First-principles data

[DFT (PBEsol)] Zr substituting for Al at the Σ3 (111)[1-10] symmetric tilt grain boundary in RhAl with the CsCl structure, one impurity atom per 0.61 nm² (remark: not checked against measurements): segregation energy from a substitutional site in bulk RhAl (negative if bound) (most stable site) = -0.29 eV